First-principles data

We ran r²SCAN shifted to the HSE06 gap on Cs2Sn2Ge2O7 (P-3m1) and found that its direct-transition absorption onset at α = 1 × 10⁴ cm⁻¹ is 4.12 eV, its calculated absorption onset relative to the band gap is 0.43 eV, its direct-transition absorption onset at α = 10 × 10⁴ cm⁻¹ is 4.17 eV, its α_direct at λ = 589 nm is 0.00 per μm and its ideal PCE at 0.5 μm absorber thickness (direct transitions only) is 0.0 %.
We ran r²SCAN+rVV10 shifted to the HSE06 gap on RbGdS2 (R-3m) and found that its direct-transition absorption onset at α = 1 × 10⁴ cm⁻¹ is 3.62 eV, its calculated absorption onset relative to the band gap is 0.40 eV, its direct-transition absorption onset at α = 10 × 10⁴ cm⁻¹ is 3.83 eV, its α_direct at λ = 589 nm is 0.00 per μm and its ideal PCE at 0.5 μm absorber thickness (direct transitions only) is 1.1 %.
When NiCoCl4 (P2/m) is calculated with r²SCAN+U+rVV10 shifted to the HSE06 gap, the direct-transition absorption onset at α = 1 × 10⁴ cm⁻¹ is 4.50 eV, the calculated absorption onset relative to the band gap is 0.35 eV, the direct-transition absorption onset at α = 10 × 10⁴ cm⁻¹ is 4.70 eV, the α_direct at λ = 589 nm is 0.00 per μm and the ideal PCE at 0.5 μm absorber thickness (direct transitions only) is 0.0 %.
When cesium sulfamate (Pnma) is calculated with r²SCAN shifted to the HSE06 gap, the direct-transition absorption onset at α = 1 × 10⁴ cm⁻¹ is 8.23 eV, the calculated absorption onset relative to the band gap is 1.18 eV, the direct-transition absorption onset at α = 10 × 10⁴ cm⁻¹ is 8.71 eV, the α_direct at λ = 589 nm is 0.00 per μm and the ideal PCE at 0.5 μm absorber thickness (direct transitions only) is 0.0 %.
When Th2Ta6O19 (P6_3/mcm) is calculated with r²SCAN shifted to the HSE06 gap, the direct-transition absorption onset at α = 1 × 10⁴ cm⁻¹ is 5.07 eV, the calculated absorption onset relative to the band gap is 0.25 eV, the direct-transition absorption onset at α = 10 × 10⁴ cm⁻¹ is 5.45 eV, the α_direct at λ = 589 nm is 0.00 per μm and the ideal PCE at 0.5 μm absorber thickness (direct transitions only) is 0.0 %.
We ran r²SCAN shifted to the HSE06 gap on Mg2TcO4 (Imm2) and found that its direct-transition absorption onset at α = 1 × 10⁴ cm⁻¹ is 3.30 eV, its calculated absorption onset relative to the band gap is 0.16 eV, its direct-transition absorption onset at α = 10 × 10⁴ cm⁻¹ is 3.67 eV, its α_direct at λ = 589 nm is 0.00 per μm and its ideal PCE at 0.5 μm absorber thickness (direct transitions only) is 2.2 %.
We ran r²SCAN+rVV10 shifted to the HSE06 gap on C10H18O3 (P-1) and found that its direct-transition absorption onset at α = 1 × 10⁴ cm⁻¹ is 7.11 eV, its calculated absorption onset relative to the band gap is 0.36 eV, its direct-transition absorption onset at α = 10 × 10⁴ cm⁻¹ is 7.98 eV, its α_direct at λ = 589 nm is 0.00 per μm and its ideal PCE at 0.5 μm absorber thickness (direct transitions only) is 0.0 %.
When Cs3SmP2S8 (P2_1/c) is calculated with r²SCAN+rVV10 shifted to the HSE06 gap (remark: 4f levels left out), the direct-transition absorption onset at α = 1 × 10⁴ cm⁻¹ is 3.76 eV, the calculated absorption onset relative to the band gap is 0.54 eV, the direct-transition absorption onset at α = 10 × 10⁴ cm⁻¹ is 4.54 eV, the α_direct at λ = 589 nm is 0.00 per μm and the ideal PCE at 0.5 μm absorber thickness (direct transitions only) is 0.6 %.
We ran r²SCAN+rVV10 shifted to the HSE06 gap on CsCdAlCl6 (P312) and found that its direct-transition absorption onset at α = 1 × 10⁴ cm⁻¹ is 6.07 eV, its calculated absorption onset relative to the band gap is 0.35 eV, its direct-transition absorption onset at α = 10 × 10⁴ cm⁻¹ is 6.43 eV, its α_direct at λ = 589 nm is 0.00 per μm and its ideal PCE at 0.5 μm absorber thickness (direct transitions only) is 0.0 %.
We ran r²SCAN+U shifted to the HSE06 gap on Na5CoO2(CO3) (P2) and found that its direct-transition absorption onset at α = 1 × 10⁴ cm⁻¹ is 2.88 eV, its calculated absorption onset relative to the band gap is 0.14 eV, its direct-transition absorption onset at α = 10 × 10⁴ cm⁻¹ is 3.10 eV, its α_direct at λ = 589 nm is 0.00 per μm and its ideal PCE at 0.5 μm absorber thickness (direct transitions only) is 5.5 %.
When Ba2CaWN4 (Fddd) is calculated with r²SCAN shifted to the HSE06 gap, the direct-transition absorption onset at α = 1 × 10⁴ cm⁻¹ is 3.08 eV, the calculated absorption onset relative to the band gap is 0.21 eV, the direct-transition absorption onset at α = 10 × 10⁴ cm⁻¹ is 3.38 eV, the α_direct at λ = 589 nm is 0.00 per μm and the ideal PCE at 0.5 μm absorber thickness (direct transitions only) is 4.0 %.
When CrRhCl6 (C2) is calculated with r²SCAN+U+rVV10 shifted to the HSE06 gap, the direct-transition absorption onset at α = 1 × 10⁴ cm⁻¹ is 3.46 eV, the calculated absorption onset relative to the band gap is 0.13 eV, the direct-transition absorption onset at α = 10 × 10⁴ cm⁻¹ is 3.62 eV, the α_direct at λ = 589 nm is 0.00 per μm and the ideal PCE at 0.5 μm absorber thickness (direct transitions only) is 1.4 %.
We ran r²SCAN+rVV10 shifted to the HSE06 gap on Tm2S2ICl (Pmm2) (remark: 4f levels left out) and found that its direct-transition absorption onset at α = 1 × 10⁴ cm⁻¹ is 3.70 eV, its calculated absorption onset relative to the band gap is 0.21 eV, its direct-transition absorption onset at α = 10 × 10⁴ cm⁻¹ is 4.13 eV, its α_direct at λ = 589 nm is 0.00 per μm and its ideal PCE at 0.5 μm absorber thickness (direct transitions only) is 0.7 %.
We ran r²SCAN shifted to the HSE06 gap on Cs2CeO3 (Cmc2_1) and found that its direct-transition absorption onset at α = 1 × 10⁴ cm⁻¹ is 4.07 eV, its calculated absorption onset relative to the band gap is 0.08 eV, its direct-transition absorption onset at α = 10 × 10⁴ cm⁻¹ is 4.23 eV, its α_direct at λ = 589 nm is 0.00 per μm and its ideal PCE at 0.5 μm absorber thickness (direct transitions only) is 0.0 %.
When C4H3N3O4Zn (Pca2_1) is calculated with r²SCAN+rVV10 shifted to the HSE06 gap, the direct-transition absorption onset at α = 1 × 10⁴ cm⁻¹ is 3.35 eV, the calculated absorption onset relative to the band gap is 0.00 eV, the direct-transition absorption onset at α = 10 × 10⁴ cm⁻¹ is 3.39 eV, the α_direct at λ = 589 nm is 0.00 per μm and the ideal PCE at 0.5 μm absorber thickness (direct transitions only) is 2.0 %.
When Rb3UCl6 (P21/c) is calculated with r²SCAN+U shifted to the HSE06 gap, the direct-transition absorption onset at α = 1 × 10⁴ cm⁻¹ is 3.30 eV, the calculated absorption onset relative to the band gap is 0.32 eV, the direct-transition absorption onset at α = 10 × 10⁴ cm⁻¹ is 3.35 eV, the α_direct at λ = 589 nm is 0.00 per μm and the ideal PCE at 0.5 μm absorber thickness (direct transitions only) is 1.9 %.